Crystal & Method & Remark & Energy of the substitutional Sn above the most stable state of Sn there [eV] & Energy of the pair of substitutional Sn and a vacancy on Rh sites above the most stable state of Sn there [eV] & Energy of the Sn interstitial or interstitialcy above the most stable state of Sn there [eV] \\
\hline
Sn diffusion along the Σ5 (310)[001] symmetric tilt grain boundary in fcc Rh & RPBE & the same calculation in r2SCAN missed its lab check & 0.00 & 0.76 & 0.87 \\